formula & symmetry & theory & result \\
\hline
hexagonal K3Ta3O12B2 & P-62m & DFT (r2SCAN) & elastic constant (C11) 325 GPa; elastic constant (C12) 120 GPa; elastic constant (C13) 65.3 GPa; elastic constant (C33) 341 GPa; elastic constant (C44) 26.7 GPa \\
triclinic HfTlPS5 & P-1 & r²SCAN+rVV10 & elastic constant (C11) 29.4 GPa; elastic constant (C12) 9.9 GPa; elastic constant (C13) 9.7 GPa; elastic constant (C22) 59.7 GPa; elastic constant (C23) 11.5 GPa; elastic constant (C33) 44.5 GPa \\
tetragonal Ca2LaCu2 intermetallic & P4/mbm & DFT (r2SCAN) & elastic constant (C11) 62.3 GPa; elastic constant (C12) 31.1 GPa; elastic constant (C13) 27.2 GPa; elastic constant (C33) 51.1 GPa; elastic constant (C44) 21.4 GPa; elastic constant (C66) 18.8 GPa \\
cubic tungsten cobalt nitride W3Co3N & Fd-3m & DFT (r2SCAN) & elastic constant (C11) 494 GPa; elastic constant (C12) 200 GPa; elastic constant (C44) 108 GPa \\
tetragonal BiCa2Ba2SbSe & I4mm & r²SCAN+rVV10 & elastic constant (C11) 87.6 GPa; elastic constant (C12) 10.2 GPa; elastic constant (C13) 10.4 GPa; elastic constant (C33) 81.7 GPa; elastic constant (C44) 13.6 GPa; elastic constant (C66) 20.6 GPa \\
Sr2RhPtIn4 & Amm2 & DFT (r2SCAN) & elastic constant (C11) 96.6 GPa; elastic constant (C12) 67.3 GPa; elastic constant (C13) 32.6 GPa; elastic constant (C22) 109 GPa; elastic constant (C23) 38.7 GPa; elastic constant (C33) 67.0 GPa \\
triclinic V4O7F5 & P1 & r²SCAN+U & elastic constant (C24) 17.8 GPa; elastic constant (C25) -3.4 GPa; elastic constant (C26) -0.2 GPa; elastic constant (C34) 10.5 GPa; elastic constant (C35) -0.7 GPa; elastic constant (C36) -2.0 GPa \\
monoclinic C14H18N2O5Zn & C2/c & r²SCAN+rVV10 & elastic constant (C46) 7.8 GPa \\
monoclinic BaMg3Ga2 intermetallic & C2/m & DFT (r2SCAN) & elastic constant (C44) 28.6 GPa; elastic constant (C55) 29.9 GPa; elastic constant (C66) 34.7 GPa; elastic constant (C15) -5.6 GPa; elastic constant (C25) 0.5 GPa; elastic constant (C35) 5.0 GPa \\
triclinic SnSO4 & P-1 & r²SCAN+rVV10 & elastic constant (C24) 4.2 GPa; elastic constant (C25) -2.1 GPa; elastic constant (C26) -25.2 GPa; elastic constant (C34) -6.1 GPa; elastic constant (C35) -3.5 GPa; elastic constant (C36) 1.4 GPa \\
tetragonal tantalum gallium germanide Ta4GaGe & P4/mcc & DFT (r2SCAN) & elastic constant (C11) 336 GPa; elastic constant (C12) 162 GPa; elastic constant (C13) 140 GPa; elastic constant (C33) 337 GPa; elastic constant (C44) 148 GPa; elastic constant (C66) 128 GPa \\
orthorhombic Ca4Cu3Au intermetallic & Pmm2 & DFT (r2SCAN) & elastic constant (C44) 25.7 GPa; elastic constant (C55) 24.9 GPa; elastic constant (C66) 22.7 GPa \\
monoclinic barium iron vanadium oxide Ba2FeV2O9 & P21/m & r²SCAN+U & elastic constant (C44) 23.9 GPa; elastic constant (C55) 25.7 GPa; elastic constant (C66) 29.2 GPa; elastic constant (C15) 4.1 GPa; elastic constant (C25) -8.1 GPa; elastic constant (C35) 5.5 GPa \\
monoclinic CH3O3PSn & P21/c & r²SCAN+rVV10 & elastic constant (C11) 52.2 GPa; elastic constant (C12) 7.6 GPa; elastic constant (C13) 17.6 GPa; elastic constant (C22) 23.0 GPa; elastic constant (C23) 10.0 GPa; elastic constant (C33) 31.8 GPa \\
AgV4O10 & P1 & r²SCAN+U & elastic constant (C24) 14.2 GPa; elastic constant (C25) 2.8 GPa; elastic constant (C26) 23.5 GPa; elastic constant (C34) 6.4 GPa; elastic constant (C35) 8.1 GPa; elastic constant (C36) 2.4 GPa \\
orthorhombic TaAg3Se2S2 & Cmm2 & r²SCAN+rVV10 & elastic constant (C44) 6.2 GPa; elastic constant (C55) 5.5 GPa; elastic constant (C66) 20.8 GPa \\
monoclinic copper scandium selenide CuSc6Se5 & C2/m & DFT (r2SCAN) & elastic constant (C44) 62.5 GPa; elastic constant (C55) 62.0 GPa; elastic constant (C66) 51.7 GPa; elastic constant (C15) -13.7 GPa; elastic constant (C25) 14.6 GPa; elastic constant (C35) -0.4 GPa \\
CaMg2In & F-43m & DFT (r2SCAN) & elastic constant (C11) 54.2 GPa; elastic constant (C12) 30.7 GPa; elastic constant (C44) 37.7 GPa \\
tetragonal Ta4WMo5 intermetallic & P4/mmm & DFT (r2SCAN) & elastic constant (C11) 433 GPa; elastic constant (C12) 165 GPa; elastic constant (C13) 162 GPa; elastic constant (C33) 430 GPa; elastic constant (C44) 78.6 GPa; elastic constant (C66) 77.6 GPa \\
tetragonal HfZr2Al intermetallic & P4/mmm & DFT (r2SCAN) & elastic constant (C11) 160 GPa; elastic constant (C12) 75.4 GPa; elastic constant (C13) 80.1 GPa; elastic constant (C33) 161 GPa; elastic constant (C44) 86.0 GPa; elastic constant (C66) 75.0 GPa \\
K2NiF4-type MnK2F4 & - & r²SCAN+U & elastic constant (C11) 92.3 GPa; elastic constant (C12) 21.8 GPa; elastic constant (C13) 30.0 GPa; elastic constant (C33) 89.4 GPa; elastic constant (C44) 16.7 GPa; elastic constant (C66) 17.0 GPa \\
Hf2TiPd4As4 & Pm & DFT (r2SCAN) & elastic constant (C46) 1.1 GPa \\
monoclinic Ti4Mo3 intermetallic & C2/m & DFT (r2SCAN) & elastic constant (C44) 27.2 GPa; elastic constant (C55) 72.7 GPa; elastic constant (C66) 69.5 GPa; elastic constant (C15) -2.9 GPa; elastic constant (C25) 4.9 GPa; elastic constant (C35) -3.8 GPa \\
cubic ScPtZn2 intermetallic & Fm-3m & DFT (r2SCAN) & elastic constant (C11) 154 GPa; elastic constant (C12) 134 GPa; elastic constant (C44) 106 GPa \\